{"formula": "MgGa2SnN4", "sg": "P-421c", "case": "ion: Cu, by: interstitial, directions: 1", "xc": "a search for hops corrected in HSE06 (with a learned potential, which alone relaxed some or all structures)", "copper interstitial migration energy along the most favorable pathway (HSE06) [eV]": 1.79}
{"formula": "Ca3Cs4I10", "sg": "I4/mmm, No. 139", "xc": "r2SCAN+rVV10", "shear modulus [GPa]": 7, "E [GPa]": 18}
{"formula": "arsenopyrite-type RhSb2(0 0 1) surface", "xc": "r2SCAN+rVV10", "surface energy σ [J/m²]": 1.17}
{"formula": "Ta2Ni2Mg2O9", "sg": "Pbcn, No. 60", "xc": "r2SCAN+U", "bulk elastic modulus [GPa]": 172}